| Formula | Symmetry | Case | Method | Remark | Result | experiment |
|---|---|---|---|---|---|---|
| chalcopyrite zinc germanium dinitride | - | (001) in-plane biaxial strain of -0.5% | GGA-PBEsol | - | computed direct gap E_g,dir 1.644 eV | unstrained ZnGeN2 (Pna21): band gap = 3.2 eV |
| Hg4Cu4As3P | I4mm | - | HISS | - | volume 18 Å^3/atom | - |
| rhombohedral Li4BaBi2 | R-3m, #166 | - | PET-OMAD-S (machine-learned potential) | - | arithmetic mean of the Voigt and Reuss shear moduli 20.00 GPa; Young's modulus (Voigt–Reuss–Hill average) 48.19 GPa; elastic modulus C11 61.42 GPa; elastic modulus C12 12.61 GPa; elastic modulus C13 9.98 GPa; elastic modulus C33 56.87 GPa | - |
| rhombohedral perovskite potassium niobium oxide | - | +0.5% axial strain in the [1-100] direction | TASK | doubtful: the cells may differ in a second way, such as a distortion that only some of them made, so their differences needn't come from the stated change | computed direct gap E_g,dir 4.097 eV | - |
| tetragonal ScPd2Ag | P4/mmm, #123 | - | PET-OMat-S (machine-learned potential) | - | K_0 127 GPa | - |
| Mg2PtAg | P4/mmm | - | SevenNet-l3i5 (machine-learned potential) | - | volume 17 Å^3/atom | - |
| tetragonal MgCd2Hg2Se5 | I-4m2, #119 | -3.6% axial strain in the [110] direction | MACE-MPA-0 (machine-learned potential) | - | energy difference ΔE with respect to the unstrained lattice 2.393 meV per atom; longitudinal stress in uniaxial tension (+) or compression (−) -0.666 GPa | - |
| Sr3Al2O6 | I4/mmm | - | rigid-ion Morse (force field) | - | arithmetic mean of the Voigt and Reuss shear moduli 35.81 GPa; Young's modulus (Voigt–Reuss–Hill average) 97.71 GPa; elastic modulus C11 157.9 GPa; elastic modulus C12 154.1 GPa; elastic modulus C13 64.43 GPa; elastic modulus C33 202.2 GPa | - |
| trigonal W2Mo2SSe7 | P3m1, #156 | - | r2SCAN+rVV10 | - | E_f -0.7 eV per atom | - |
| monoclinic K2PbHfTe4 | P2/m, #10 | external pressure of 1 GPa | HSE | - | computed direct gap E_g,dir 0.939 eV | - |
| hexagonal Ti2ZnAl3 | P63/mmc, #194 | - | r2SCAN+D3(BJ)-ATM+SOC | - | computed bandgap 0.0 eV | - |
| Fe3PbSn2 | P6/mmm | - | HSE | not the ground state; doubtful | E_f 0.1 eV per atom | - |
| rhombohedral SnGe2Sb2Te6 | R3m, #160 | external pressure of 2 GPa | HSE | - | computed bandgap 0.0 eV | - |
| monoclinic Mg2MnI6 | C2/m, #12 | - | r2SCAN+rVV10 | without LO-TO splitting | highest Γ-point phonon frequency 250 cm^-1 | - |
| BaCu4Sb2 | Cmmm | - | MACE-MPA-0 (machine-learned potential) | without LO-TO splitting | highest Γ-point phonon frequency 195 cm^-1 | - |
| PbAt2 | P63mc | +2.4% uniaxial strain along [11-20], other dimensions held | r2SCAN+rVV10 | without LO-TO splitting | highest Γ-point phonon frequency 108 cm^-1 | - |
| Hf2ZrSnS8 | C2/m | - | rVV10 | - | K_0 38 GPa | - |
| hexagonal VW3CN3 | P-6m2, #187 | - | GGA-PBEsol | - | E_f -0.6 eV per atom | - |
| monoclinic YLuNb2O8 | C2, #5 | - | LDA | - | volume 12 Å^3/atom | - |
| Sn3PbS3Se | Pmmm | - | r²SCAN | - | theoretical density 5.979 g/cc; mean nearest-neighbour distance 2.920 angstrom; lattice parameter a 4.163 angstrom; cell length b 5.917 angstrom; unit cell dimension c 8.328 angstrom; average distance from Pb to its 6 nearest neighbors 2.973 angstrom | - |
| AlN | R3m | - | LDA | - | E_f -1.9 eV per atom | AlN (hexagonal, P63mc): formation enthalpy = -318 kJ/mol (298 K) |
| LuZrSbO6 | P312 | - | SevenNet-0 (machine-learned potential) | - | elastic modulus C44 75.60 GPa; Voigt-Reuss-Hill Poisson ratio ν_VRH 0.297; longitudinal sound velocity v_l (polycrystalline) 5.850 km s⁻¹; polycrystalline shear wave velocity 3.144 km s⁻¹; Debye temperature Θ_D from the average sound velocity 441.9 K | - |
| Mg3PtZn2 | P4/mmm | - | r²SCAN | - | volume 17 Å^3/atom | - |
| monoclinic CdSnSiO5 | C2/c, #15 | -0.8% axial strain in the [001] direction | r²SCAN | - | energy difference ΔE with respect to the unstrained lattice 0.456 meV per atom; longitudinal stress in uniaxial tension (+) or compression (−) -1.496 GPa | - |